Simulation summary

[PBEsol] α-cristobalite SiO₂(101) with a single-silanol density of 4.9 nm⁻², band of the bend of OH bonded to Hf and Si (mixed with the Si-O stretch of OH bonded to Si; bend of OH bonded to Si; the higher in wavenumber of 2 such; 2 modes per cell) at the reacting site before the step Hf-O-H* + SiCl4 → Hf-O-SiCl3* + HCl (earlier: HfCl4 binds at O-H and loses Cl as HCl, then H2O replaces the grafted group's Cl with OH, releasing HCl (three times)), in-plane cell area of 1.6 nm² (remark: not checked against measurements; rough, from few k-points): per-cell infrared absorption intensity summed over x and y in the surface plane = 430 km/mol